## Ir2Ag [I4/mmm]
GGA-PBEsol results
electrical resistivity at 300 K: 11.7 uOhm cm

## Nb$_4$InAlC$_2$ [P$\bar{6}$m2]
GGA-PBEsol results
electrical resistivity at 300 K: 20.3 uOhm cm

## C54 titanium disilicide, biaxial ε$_∥$ = +2%, (010) plane
GGA-PBEsol results
electrical resistivity at 300 K: 12.4 uOhm cm
experiment: unstrained TiSi2 (C54, Fddd): resistivity 15 μΩ cm (approximate)

## Ta$_3$AsP$_2$ [P$\bar{6}$m2]
r²SCAN results
remark: doubtful
electrical resistivity at 300 K: 22.6 uOhm cm

## TaNb$_3$Mo$_4$ [Pmmm]
r²SCAN results
electrical resistivity at 300 K: 4.9 uOhm cm

## Ti$_3$Si$_5$ [P$\bar{6}$2m]
r²SCAN results
electrical resistivity at 300 K: 78.4 uOhm cm

## AlTiPt$_6$ [P4/mmm]
r²SCAN results
electrical resistivity at 300 K: 30.9 uOhm cm

## W$_2$MoC$_3$ [Cm]
GGA-PBEsol results
electrical resistivity at 300 K: 9.7 uOhm cm

## Pd$_2$CuZn$_5$ [I4/mmm]
r²SCAN results
electrical resistivity at 300 K: 8.0 uOhm cm

## Ti$_3$Au$_2$Ga [P4/mmm], keeping the Ti$_3$Pt$_2$Ga lattice
r²SCAN results
electrical resistivity at 300 K: 21.9 uOhm cm

## ZrTi$_3$Au$_4$ [P4mm]
r²SCAN results
electrical resistivity at 300 K: 20.7 uOhm cm

## ScNi$_2$P$_2$ [I4/mmm]
r²SCAN results
electrical resistivity at 300 K: 16.7 uOhm cm

## Ag$_2$Cu$_5$Al [I4/mmm]
r²SCAN results
electrical resistivity at 300 K: 4.6 uOhm cm

## ScPt$_2$Cu [I4/mmm]
GGA-PBEsol results
electrical resistivity at 300 K: 8.5 uOhm cm

## TaSi$_2$C$_3$ [I$\bar{4}$m2]
GGA-PBEsol results
electrical resistivity at 300 K: 63.1 uOhm cm

## Sc$_3$ZnAl$_2$ [P4/mmm]
r²SCAN results
remark: doubtful
electrical resistivity at 300 K: 21.5 uOhm cm

## Mo$_5$Al [Cmmm], keeping the Nb$_5$Al lattice
GGA-PBEsol results
electrical resistivity at 300 K: 52.1 uOhm cm

## TiNbB$_4$ [Pmmm], superlattice with a 1 + 1 repeat
r²SCAN results
electrical resistivity at 300 K: 6.1 uOhm cm

## TaAu$_3$Al$_2$ [P4/mmm]
r²SCAN results
electrical resistivity at 300 K: 18.9 uOhm cm

## TiIn [P4/mmm], keeping the TiAl lattice
r²SCAN results
electrical resistivity at 300 K: 9.4 uOhm cm

## VW$_7$ [P4/mmm]
r²SCAN results
electrical resistivity at 300 K: 5.0 uOhm cm

## Mo$_2$VN$_3$ [Amm2]
GGA-PBEsol results
electrical resistivity at 300 K: 16.8 uOhm cm

## HfNi$_6$Al [P$\bar{6}$m2], keeping the HfNi$_6$Sn lattice
GGA-PBEsol results
electrical resistivity at 300 K: 31.5 uOhm cm

## Ca$_2$Rh$_3$Ni$_2$B$_4$ [Fmmm]
r²SCAN results
electrical resistivity at 300 K: 21.9 uOhm cm